Calculations on Cs1 O8 P1 Sb2 (C2/m) with DFT (r2SCAN) yield an occupation n_5p per Cs atom of 6.0, a Cs 5p-band center vs. VBM (occupied states) of -5.73 eV, an occupation n_5s per Sb atom of 0.7, a Sb 5s-band center vs. VBM (occupied states) of -8.37 eV, an occupation n_5p per Sb atom of 1.1 and a Sb 5p-band center vs. VBM (occupied states) of -4.99 eV.